Computed values

| Compound | Case | Functional | Remark | ε∞ (mean) |
|---|---|---|---|---|
| tetragonal P42/nmc phase of Hf0.5Zr0.5O2 with Sc on 6.25% of the cation sublattice, 1.56% of O sites vacant for charge compensation and a further 1.56% vacant without compensation | stress-free, one quasi-random Hf15Zr15Sc2O62 cell | GGA-PBEsol | not checked against measurements; the tetragonal cell is distorted, and is tetragonal only on average | 5.54 |
| polar orthorhombic (Pca21) HfO2 with La on 6.25% of the cation sites and compensating vacancies on 1.56% of the O sites | stress-free, one quasi-random Hf30La2O63 cell | DFT-LDA | not checked against measurements | 5.14 |
| tetragonal (P42/nmc) Hf0.5Zr0.5O2 with Sc on 6.25% of the cation sites and compensating vacancies on 1.56% of the O sites | clamped to the polar phase's (001) plane at 0% biaxial strain, in its own lowest orientation, one quasi-random Hf15Zr15Sc2O63 cell | r²SCAN | not checked against measurements | 4.85 |
| tetragonal ZrO2:Y,Mo (P42/nmc, 12.5% Y and 6.25% Mo relative to all cations) | stress-free, one quasi-random Zr26Y4Mo2O64 cell | DFT-LDA | not checked against measurements | 5.59 |
| Te-alloyed polar Pca2₁ ZrO2 with Te on 3.12% of cation sites | stress-free, one quasi-random Zr31TeO64 cell | DFT-LDA | not checked against measurements | 5.59 |
| vacancy-compensated Fe-doped ZrO2 (monoclinic, P21/c) with 18.8% Fe on cation sites and 4.69% vacancies on O sites | stress-free, one quasi-random Zr26Fe6O61 cell | GGA-PBEsol | not checked against measurements; the gap is narrow, which makes responses unsure; an electronic state is unsure | 5.70 |
| monoclinic (P21/c) HfO2 with Lu on 3.12% of the cation sites and Ta on 3.12% of the cation sites | stress-free, one quasi-random Hf30LuTaO64 cell | DFT-LDA | not checked against measurements | 5.01 |
| gadolinium- and cerium-doped Pca2_1 HfO2 with the two dopants on 6.25% and 3.12% of the cation sites respectively and 1.56% of the O sites vacant for charge compensation | stress-free, one quasi-random Hf29Gd2CeO63 cell | DFT-LDA | not checked against measurements | 5.20 |
| tetragonal (P42/nmc) Hf0.5Zr0.5O2 with Ga on 9.38% of the cation sites and V on 9.38% of the cation sites | stress-free, one quasi-random Hf13Zr13Ga3V3O64 cell | r²SCAN | not checked against measurements; the tetragonal cell is distorted, and is tetragonal only on average | 4.98 |
| vanadium-doped monoclinic ZrO2, S.G. P21/c, cation-site fractions 12.5% V and 3.12% compensating vacancies | stress-free, one quasi-random Zr27V4O64 cell | r2SCAN+rVV10 | not checked against measurements | 5.08 |
| monoclinic (P21/c) Hf0.5Zr0.5O2 with Y on 12.5% of the cation sites and Nb on 12.5% of the cation sites | stress-free, one quasi-random Hf12Zr12Y4Nb4O64 cell | DFT-LDA | not checked against measurements | 5.29 |
| t-phase Hf0.5Zr0.5O2 (space group P42/nmc) with 18.8 cation% Si | stress-free, one quasi-random Hf13Zr13Si6O64 cell | DFT-LDA | not checked against measurements; the tetragonal cell is distorted, and is tetragonal only on average; the cell is held, and may deform if free | 5.02 |
| tetragonal HfO2:Sc,Nb (P42/nmc, 6.25% Sc and 6.25% Nb relative to all cations) | stress-free, one quasi-random Hf28Sc2Nb2O64 cell | r2SCAN+rVV10 | not checked against measurements; the tetragonal cell is distorted, and is tetragonal only on average; the cell is held, and may deform if free | 4.83 |
| tetragonal (P42/nmc) HfO2 with Gd on 6.25% of the cation sites and compensating vacancies on 1.56% of the O sites | clamped to the polar phase's (111) plane at +3% biaxial strain, in its own lowest orientation, one quasi-random Hf30Gd2O63 cell | r²SCAN | not checked against measurements; the tetragonal cell is distorted, and is tetragonal only on average | 4.60 |
| P21/c monoclinic HfO2 with 6.25% Y and 6.25% Gd cation-site substitution and 3.12% compensating O-site vacancies | stress-free, one quasi-random Hf28Y2Gd2O62 cell | HSE | not checked against measurements | 4.16 |
| tetragonal Hf0.5Zr0.5O2:Lu,Ta (P42/nmc, 12.5% Lu and 12.5% Ta relative to all cations) | stress-free, one quasi-random Hf12Zr12Lu4Ta4O64 cell | r2SCAN+rVV10 | not checked against measurements | 4.90 |